Calculated properties

β-Si3N4(0001) with 6.0 NH2 and 6.0 NH per nm², reaction N-SiH(NMe2)2* + NH2 → N-SiH(NH2)(NMe2)* + NMe2 (ligand's substitution by a radical; following N-H* + SiH(NMe2)3 → N-SiH(NMe2)2* + HNMe2; the grafted Si is bonded to one NH of the surface), 1.50 nm² cell / RPBE//r²SCAN+rVV10 (remark: not checked against measurements) / reaction energy (from the separated reactants to the separated products) -1.02 eV / reaction energy (from the separated reactants to the adsorbed products, before desorption) -0.96 eV / desorption energy of the gaseous product -0.06 eV
hydroxylated α-Al2O3(0001), with 15.3 bridging OH per nm², reaction O-H* + (O)2SiH2* → (O)3SiH* + H2 (later ligand exchange; following O-H* + SiH2Cl2 → O-SiH2Cl* + HCl and then O-H* + O-SiH2Cl* → (O)2SiH2* + HCl; the grafted Si is bonded to two O of the surface), 1.37 nm² cell / HSE06-D3(BJ)//r²SCAN+rVV10 (remark: not checked against measurements) / reaction energy (to the separated products) -0.18 eV / reaction energy (to the adsorbed products, before desorption) -0.27 eV / desorption energy of the gaseous product 0.10 eV
decomposition of surface-bound COOH to surface-bound CO$_{2}$ and hydrogen adatom on Rh(100) / RPBE//rev-vdW-DF2 (remark: not checked against measurements) / reaction energy (each species adsorbed separately) 0.18 eV
the reaction Hf(NH3)CpCl3* → HfCpCl3* + NH3* on Hf/N-terminated HfN(100) / optB88-vdW//rev-vdW-DF2 (remark: this method puts whole depositions too far uphill; an adsorbate's ring lies on the surface, and has nearly left its metal) / reaction energy (each species adsorbed separately) -0.03 eV